1. NaNiAl3Cl12 [P21/c]: r2SCAN+U+rVV10 μ_Ni 1.68 μ_B
2. K3Cu2CrCl9 [P-3m1, trigonal]: r2SCAN+U μ_Cu 0.30 μ_B, μ_Cr 2.83 μ_B
3. Nb2RuB2 [Immm, orthorhombic]: r²SCAN μ_Ru 0.21 μ_B
4. Ti3AlO [Pm-3m, cubic]: r²SCAN μ_Ti 0.28 μ_B
5. Sn2WF8 [C2/m]: r2SCAN+U+rVV10 μ_W 0.93 μ_B
6. Li6CuB4O10 [P1, triclinic]: r2SCAN+U μ_Cu 0.70 μ_B
7. CsNpPuCl6 [P-31c, trigonal]: r2SCAN+U μ_Np 3.77 μ_B, μ_Pu 5.42 μ_B
8. TlCuVCl5 [C2/c]: r2SCAN+U+rVV10 μ_Cu -0.12 μ_B, μ_V 1.88 μ_B
9. CuNiMnSe4 [Imma, orthorhombic]: r²SCAN μ_Cu -0.11 μ_B, μ_Ni 0.82 μ_B, μ_Mn 3.53 μ_B
10. AcCuIO6 [C2, monoclinic]: r²SCAN μ_Cu 0.69 μ_B
11. Fr2MoBr6 [Fm-3m]: r2SCAN+U+rVV10 μ_Mo 1.62 μ_B
12. BaSbTeO6 [P312, trigonal]: r²SCAN μ_Te 0.09 μ_B, μ_O 0.08 μ_B